Calculated properties

Compound, Theory, Remark, Thermochemical threshold Eth(0 K) [eV]
dissociative attachment process e + YOCl → O + YCl⁻ in the gas phase, ωB97M-V//ωB97X-D3(BJ), not checked against measurements, 5.98